Task: estimate the LAK on r²SCAN geometries result for a Ga atom (bonded to 4 O; 2.97 Å from the defect) at interstitial H (charge -1; as a hydroxyl; nearest metals Ga at 2.4 Å, Zn at 2.5 Å, Zn at 2.6 Å, Ga at 2.8 Å and Ga at 3.0 Å) in a-In–Ga–Zn–O with cation ratio In:Ga:Zn = 1:1:4 (remark: such values missed their lab check; a learned potential made the glass; it may ionize in a larger cell; metals trap two of the electrons, and in HSE06 such forms are almost never as stable as charge +1).
Answer: NQCC C_Q for Ga-71 -8.9 MHz

Q: What does RPBE-D3//r²SCAN+rVV10 give for AlCl3 on an a-InGaZnO4 surface with an OH density of 6.9 nm⁻² (molecularly adsorbed at 0.86 per nm²) (remark: not checked against measurements; one small patch, and a learned potential made the glass; the surface is metastable, as it has a lower form; a bond of the surface opens)?
A: The E(adsorbate/surface) − E(surface) − ½E(Al2Cl6) is -1.73 eV.

Q: What does LAK on r²SCAN geometries give for a Zn atom (bonded to 4 O at 1.96 to 2.10 Å) in a-In–Ga–Zn–O with cation ratio In:Ga:Zn = 3:1:2 (defect-free quenched configuration #4) (remark: such values missed their lab check; a learned potential made the glass)?
A: The electric quadrupole interaction constant C_Q(⁶⁷Zn) is -22.9 MHz.

Q: What does DFT (r2SCAN) give for the O atom (of those within 4 Å) whose 1s level changes most at interstitial H (charge -1) in amorphous In-Ga-Zn oxide (In:Ga:Zn = 10:1:1) (remark: such values missed their lab check; a learned potential made the glass; some sites include a lasting rearrangement of the glass; most sites probably have a lower form)?
A: The size of the quadrupole coupling C_Q of ¹⁷O (mean over the 3 sites where it's bonded to 4 In) is 1.82 MHz.

Q: What does RPBE//r²SCAN+rVV10 give for the reaction O-Ru(C5H5)(CO)2* + H2O → O-Ru(OH)(CO)2* + CpH (co-reactant's ligand exchange; following O-H* + RuCpEt(CO)2 → O-Ru(C5H5)(CO)2* + C2H6; the grafted Ru is bonded to one O of the surface) on silanol-terminated SiO2(101) in the α-cristobalite structure, αOH = 4.9 OH/nm² (single silanols only) (lateral cell area of 1.63 nm²) (remark: not checked against measurements)?
A: The adsorption energy before reaction, E(adsorbed) − E(separated) is -0.16 eV, the overall reaction energy, from separated reactants to separated products is 1.65 eV, the E(separated products, best site found) − E(separated reactants) is 1.17 eV, the reaction energy excluding product desorption (separated reactants to adsorbed products) is 0.92 eV and the energy required to desorb the gaseous product is 0.73 eV.

Task: estimate the ωB97M-V//PBE0-D3(BJ) result for the gas-phase reaction Hf(nPr)(NMe2)3 → Hf(NMe2)3 + nPr (remark: not checked against measurements).
Answer: bond dissociation enthalpy at 298 K 321.9 kJ mol⁻¹, ΔG (298 K, 1 bar) 264 kJ mol⁻¹, ΔG (500 K, 1 bar) 223 kJ mol⁻¹ and ΔG (700 K, 1 bar) 183 kJ mol⁻¹

Task: estimate the DFT (r2SCAN) result for an O atom (bonded to 1 In and 4 Zn; to 1 In and 3 Zn without the defect; 3.06 Å from the defect) at an O vacancy holding one H (charge -1; as H on metal; the missing O was bonded to 3 In and 1 Zn; nearest metals In at 2.0 Å, In at 2.1 Å, Zn at 2.3 Å, In at 2.5 Å and Zn at 3.3 Å) in a-In–Ga–Zn–O with cation ratio In:Ga:Zn = 2:1:1 (remark: not checked against measurements; a learned potential made the glass; it may ionize in a larger cell; metals trap two of the electrons, and in HSE06 such forms are almost never as stable as charge +1; includes a lasting rearrangement of the glass; without the cell's charged background, about 0.2 eV higher per unit of positive charge; with the core hole its sign may differ).
Answer: initial-state O 1s core-level binding energy shift relative to the O average in the defect-free film 0.02 eV and initial-state O 1s core-level binding energy shift relative to the same atom in the defect-free structure -0.48 eV

Q: What does harmonic transition-state theory on r²SCAN+rVV10//rev-vdW-DF2 give for the reaction step Ta(NH3)F5(ad) → Ta(NH2)(HF)F4(ad) over ε-TaN(10-11) with nitrogen termination (remark: the same calculation in rev-vdW-DF2 missed its lab check on barriers; the barrier may be far too high, as the path may not begin at the reactant's lowest pose; only an estimate, as no saddle converged)?
A: The log10(kf/s⁻¹) at 200 °C is -14.4, the log10(kf/s⁻¹) at 300 °C is -9.5, the log10(kf/s⁻¹) at 400 °C is -6.1 and the log10(k_rev/s⁻¹) at 300 °C is 0.2.

Task: estimate the RPBE on rescaled r²SCAN geometries result for H at a vacancy trap site in Zr [P6_3/mmc, No. 194] (hydrogen uptake from gaseous H2 at a site bordered by 3 Zr, counting the cost of creating the vacancy) (remark: not checked against measurements).
Answer: energy of solution ΔE_sol (ZPE not included) 1.46 eV and energy of solution corrected for zero-point vibrations using r2SCAN frequencies 1.52 eV

Q: What does optB88-vdW//rev-vdW-DF2 give for MoH(CO)2 adsorbed on the Mo(110) surface (remark: the same calculation in rev-vdW-DF2 missed its lab check)?
A: The reaction energy to form it from solid molybdenum and gaseous CH4, H2O and H2 is 1.18 eV.

Q: What does LC-ωPBE-D3(BJ)/SMD//B3LYP-D4 give for the reaction of HF with Si(OH)3–NHSi(CH3)3 (model compound for SiCN) that cleaves the Si–N linkage in aqueous solution (3 extra explicit H2O, [etchant] = 1 M, associative pathway) (remark: this method missed its lab check)?
A: The relative Gibbs energy of the pre-reactive complex (25 °C, separated reactants as zero) is 9.3 kJ mol⁻¹, the ΔG‡(TS1) vs. separated reactants (Si–F formation, 25 °C) is 26.7 kJ mol⁻¹, the Gibbs free energy change for forming the intermediate adduct from the separated reactants at 25 °C is -20.8 kJ mol⁻¹, the Gibbs energy at 25 °C of the second transition state, where the silicon–nitrogen bond breaks, referenced to infinitely separated reactants is 2.1 kJ mol⁻¹ and the Gibbs energy ΔG of the post-reactive complex relative to the reactants at infinite separation (25 °C) is -32.4 kJ mol⁻¹.

Q: What does r²SCAN+rVV10 give for the reaction Ru(EtCp)2 → C14H17Ru* + H* (by C-H scission, and then H2O leaves to the gas; Ru(EtCp)2 = bis(ethylcyclopentadienyl)ruthenium) at a full inhibitor layer of acetylacetone (enol) (bound by Hacac + OH* → C5H7O2* + H2O; 2.8 per nm²) on Co native oxide surface model: wurtzite CoO(0001), 5.7 OH/nm², all bridging (slab cell with a surface area of 1.40 nm²) (remark: not checked against measurements; other bonds change too)?
A: The reaction energy before product desorption, relative to the separated reactants is 1.46 eV and the energy of the separated products relative to the separated reactants is 2.39 eV.

Task: estimate the ωB97X-D3(BJ) result for gaseous Cl2O⁺ (doublet, cation of: dichlorine monoxide).
Answer: harmonic wave number ν̃ of vibration 1 of 3 in order of increasing energy 338 cm⁻¹, harmonic wave number ν̃ of vibration 2 of 3 in order of increasing energy 720 cm⁻¹ and harmonic wave number ν̃ of vibration 3 of 3 in order of increasing energy 755 cm⁻¹

Task: estimate the B2GP-PLYP-D3(BJ)//ωB97X-D3(BJ) result for the gas-phase dissociative electron attachment e⁻ + c-C4H7F → C4H7 (SMILES [CH]1CCC1) + F⁻ (parent molecule: fluorocyclobutane) (remark: not checked against measurements).
Answer: 0 K thermochemical threshold energy 1.53 eV

Task: estimate the r²SCAN+rVV10 result for wurtzite AlN with B on 16.7% of the cation sites, with the dopants confined to every second basal plane (stress-free, Al40B8N48 cell) (remark: not checked against measurements).
Answer: lattice parameter a 3.042 angstrom and cell parameter c 4.830 angstrom

Q: What does LAK on r²SCAN geometries give for an O atom (bonded to 1 In and 3 Zn; 3.06 Å from the defect) at interstitial H (charge +1; as a hydroxyl; nearest metals Zn at 2.5 Å, Zn at 2.5 Å, Zn at 2.6 Å, Zn at 2.7 Å and Zn at 2.8 Å) in amorphous In-Zn-O with In:Zn = 1:5 (remark: such values missed their lab check; a learned potential made the glass; includes a lasting rearrangement of the glass; the sign means little, as η is near 1)?
A: The electric quadrupole coupling constant C_Q of the O-17 nucleus is -3.06 MHz.

Task: estimate the DFT (r2SCAN) result for a Zn atom (bonded to 4 O at 1.85 to 2.20 Å) in a-In–Ga–Zn–O with cation ratio In:Ga:Zn = 1:3:2 (defect-free quenched configuration #7) (remark: such values missed their lab check; a learned potential made the glass).
Answer: electric quadrupole interaction constant C_Q(⁶⁷Zn) 29.6 MHz and asymmetry parameter of the nuclear quadrupole interaction 0.61

Q: What does B2GP-PLYP-D3(BJ)//ωB97X-D3(BJ) give for the gas-phase ion-pair formation e⁻ + AlCl2(OSiMe3) → AlCl(OSiMe3)⁺ (rearranged) + Cl⁻ + e⁻ (remark: not checked against measurements)?
A: The 0 K thermochemical threshold energy is 8.27 eV.

Task: estimate the PBEsol + Boltzmann transport with a constant relaxation time result for Mo3S3Br [R-3, No. 148] (relaxed using the r2SCAN functional) (remark: the same calculation in r2SCAN missed its lab check on Hall coefficients for a constant mean free path; a component's sign depends on the scattering that is assumed).
Answer: ordinary RH (B ∥ a, B → 0, 295 K) 3.93 ×10⁻¹⁰ m³/C, 295 K low-field ordinary Hall coefficient (B along c, electrons negative, holes positive) 2.55 ×10⁻¹⁰ m³/C and ordinary RH at 295 K (low-field limit, directional average, negative if electron-like) 3.47 ×10⁻¹⁰ m³/C

Task: estimate the rev-vdW-DF2//r²SCAN+rVV10 result for the reaction Ru(EtCp)(NC4H4) → C11H12NRu* + H* (by C-H scission; Ru(EtCp)(NC4H4) = (ethylcyclopentadienyl)(pyrrolyl)ruthenium) at a full inhibitor layer of acetic acid (bound by AcOH → C2H3O2* + ½ H2; 7.6 per nm²), less one molecule per cell, on clean ruthenium (0001) surface (slab cell with a surface area of 1.57 nm²) (remark: not checked against measurements).
Answer: reaction energy before product desorption, relative to the separated reactants 0.90 eV

Task: estimate the PBEsol on HSE06 geometries result for a defect pair of the vacancy and the vacancy (Vac_Si–Vac_Si) in Si (charge -1, spin 1/2, about Cs symmetry, nucleus: Si with 3 Si at 2.34 to 2.35 Å, with the most spin) (remark: the ground state is unsure; may not be the lowest state of this charge; another electronic state than HSE06's; may be spin-contaminated; not the lowest state that a search found; the isotropic part lacks core polarization).
Answer: ²⁹Si a_iso -6.59 MHz and ²⁹Si anisotropic HFCC A_aniso (A∥ = A_iso + 2A_aniso) -0.93 MHz

Q: What does rev-vdW-DF2 give for the transfer of one chlorine atom from adsorbed MoO2Cl to the Mo/N-terminated β-Mo2N(001) surface to leave adsorbed MoO2 (remark: this method puts whole depositions too far uphill)?
A: The ΔEr (each adsorbed species calculated separately) is -0.36 eV.

Q: What does hybrid DFT (HSE06) give for an Y atom occupying a Sb lattice site (Y_Sb) in orthorhombic Sb2Se3 [Pnma, No. 62] (Wyckoff position 4c, coordinated by 6 Se at an average distance of 2.95 Å) (remark: the carriers may be the host's own; a charge may not be stable)?
A: The E(0/−2) - E_VBM is 1.35 eV and the E_CBM - E(0/−2) is 0.11 eV.

Task: estimate the DFT (r2SCAN) result for an O atom (bonded to 1 In, 1 Ga and 1 Zn; 3.99 Å from the defect) at an O vacancy holding two H (charge +2; as one H on metal and a hydroxyl; the missing O was bonded to 1 Ga and 3 Zn; nearest metals Zn at 1.8 Å, Zn at 1.9 Å, Zn at 2.1 Å, Ga at 2.4 Å and In at 3.4 Å) in a-In–Ga–Zn–O with cation ratio In:Ga:Zn = 1:2:1 (remark: not checked against measurements; a learned potential made the glass; without the cell's charged background, about 0.2 eV higher per unit of positive charge; with the core hole its sign may differ).
Answer: initial-state O 1s core-level binding energy shift relative to the O average in the defect-free film -0.20 eV and initial-state O 1s core-level binding energy shift relative to the same atom in the defect-free structure 0.22 eV